First-principles data

r2SCAN predicts that Sb at the P position (Sb_{P}) in hexagonal Cu3P (1 out of 6) has a DOS within ~0.4 eV of EF of 0.147 states/eV per atom. r²SCAN+D3(BJ) predicts that Sr at the Mg position (Sr_{Mg}) in MgVI4 (space group R-3m) (1 out of 4) has a total spin moment ms of the cell of 12 μB and a largest local spin magnetic moment μ_spin of 2.837 μB. MACE-MPA-0 (machine-learned potential) predicts that Sr2P (space group R-3m) has a V/N of 40.9 A^3/atom. HSE06 predicts that GdNi4Ge (space group Cmmm) has a magnetic moment of 1.04 μB/atom. HISS predicts that the (010) surface of GaAl4PAs4 (space group Cm) (4.0 Å film) has an IP of 6.43 eV. sX-LDA gives the (001) face of BaIn2Ir4Sn4 (space group I-42m) (film thickness 9.6 Å) (remark: doubtful: the k-mesh, or the interpolation on it, may be too coarse) an electron work function of 4.61 eV. PET-OMat-S (machine-learned potential) predicts that the (11-20) face of Hf2WTiC4 (space group R3m) (film thickness 4.7 Å) has a γ_surf of 3.20 J/m2. SevenNet-0+D3(BJ) (machine-learned potential) predicts that Ca2HfThBr12 (space group Pmm2) has a compression modulus of 24 GPa. r2SCAN predicts that Mg3Cd3STe5 (space group P3m1) has a lattice parameter a of 4.524 Å and a lattice constant c of 22.18 Å. r2SCAN predicts that Mo at the Te position (Mo_{Te}) (4-fold site) in Ga2Te5 (space group I4/m) (1 out of 20) has a lattice parameter a of 8.129 Å, a lattice constant c of 6.913 Å, a mean distance between the dopant and its 4 nearest neighbours of 2.867 Å and a relative change in volume per atom of -0.617 %. r2SCAN predicts that HfZrN (space group P3m1) has a DOS within ~0.2 eV of EF of 0.794 states/eV per atom and an avg. Fermi velocity vF of 2.991 10⁵ m/s. HSE06 gives CaMnFeSi2 (space group I-4m2) a calculated bandgap energy of 0.00 eV. r2SCAN predicts that P at the Te position (P_{Te}) (8-fold site) in Ni6GeTe2 (space group I4mm) (1 out of 8) has a substitution energy E_sub of -1.16 eV. PET-OMAD-S (machine-learned potential) gives Nb12Ta3Mo (space group Amm2) an isotropic aggregate VS of 1.601 km/s and a Debye temperature from elastic constants of 208.7 K. r2SCAN predicts that Li2Mg2BiAs (space group P-4m2) has a heat of formation of -0.70 eV per atom. DD-RSH-CAM predicts that N at the O position (N_{O}) in Na2TlPO4 (space group I-42m) (1 out of 16) has a calculated E_gap (HOMO-LUMO) of 3.584 eV, a total spin moment ms of the cell of 1 μB and a largest local spin magnetic moment μ_spin of 0.523 μB. Experiment gives bulk Sb2S3 (Pnma) a smallest direct gap of 1.72 eV (single crystal, direct, optical absorption). r²SCAN+D3(BJ) predicts that a 2D sheet of stibnite Sb2S3 (1-layer-thick film) has a calculated smallest direct gap of 1.727 eV. HSE06 gives the (100) face of alpha-TiAu (film thickness 5.0 Å) a calculated bandgap energy of 0.00 eV. PBEsol gives neutral Al on the Mo site (Al_{Mo}) in TiMoAl6 (space group P4/mmm) (32-atom supercell, referenced to the pure elements) a defect formation energy of 1.75 eV. optPBE-vdW gives a neutral In-on-Te antisite in In7Te (space group Fm-3m) (32-atom cell, Te-rich) (remark: doubtful: it includes the strain energy of another functional's geometry) a defect formation energy of 0.39 eV. HSE06 predicts that the (10-10) face of Zr2N (space group P-3m1) (film thickness 8.5 Å) has a DOS within ~0.2 eV of EF of 0.893 states/eV per atom. SevenNet-l3i5 (machine-learned potential) gives Sc2InSe (space group R-3m) a V/N of 22.0 A^3/atom. vdW-DF2 gives the (010) face of Pb3Zn2S5 (space group C2/m) (film thickness 4.1 Å) an electron affinity of 3.99 eV. HSE06 gives BaNiO3 (space group P6_3mc) a calculated width of the largest electronic gap close to EF of 3.334 eV and a calculated E_gap (HOMO-LUMO) of 3.334 eV.